Calculated properties

## bare Co(0001), ordered monolayer of the thiol C11H25NS (R-SH → RS* + ½ H2, R = 11-aminoundecyl), 3.81 molecules per nm², 1 per cell
optB88-vdW on rev-vdW-DF2 geometries results
remark: not checked against measurements; uncertain by about 0.2 μB
FM slab spin moment difference, coated minus uncoated: -0.5 μB per molecule

## bare Ni(111) surface, ordered monolayer of the thiol C11H22S (R-SH → RS* + ½ H2, R = undec-10-enyl), 4.81 molecules per nm², 1 per cell
optB88-vdW on rev-vdW-DF2 geometries results
remark: not checked against measurements; uncertain by about 0.2 μB
FM slab spin moment difference, coated minus uncoated: -0.4 μB per molecule